First-principles data

- F-43m ZnSe(110) on Fd-3m Si(100), fit 2: r2SCAN+rVV10 shortest distance across 2.30 Å
- fcc Au (110) on top of pyrochlore Gd2Sn2O7 (110): r2SCAN+rVV10 shortest distance across 2.17 Å, interface dipole 0.435 eV
- β′-NbRu (101) on top of half-Heusler ZrCoBi (110): r2SCAN+rVV10 shortest distance across 2.58 Å, interface dipole 1.41 eV
- Fm-3m NaF(100) on Ia-3 In2O3(100): r2SCAN+rVV10 shortest distance across 2.11 Å